According to optB88-vdW, tetragonal TiAuIn$_2$ (space group P4/mmm) (-3.6% uniaxial strain along [001]) has a volume of 19 A^3/atom.